Compound & Space group & Method & Shear modulus [GPa] & Young's modulus [GPa] \\
\hline
GdAu$_2$Si$_2$ & I4/mmm & GGA-PBE & 46.3 & 122 \\
LuCu$_2$Si$_2$ & I4/mmm & r2SCAN meta-GGA & 79.2 & 197 \\
CaMg$_2$Bi$_2$ & P$\bar{3}$m1 & r2SCAN meta-GGA & 26 & 64 \\
YbAuSb & P63mc & r2SCAN meta-GGA & 26 & 68 \\
TaMo$_3$B$_2$C$_2$ & Amm2 & r2SCAN meta-GGA & 213 & 526 \\
V$_3$B$_2$ & P4/mbm & r2SCAN meta-GGA & 214 & 508 \\
chalcopyrite copper indium sulfide & - & r2SCAN meta-GGA & 27 & 73 \\
SrMgSnF6 & Pmn21 & r2SCAN+rVV10 & 21 & 53 \\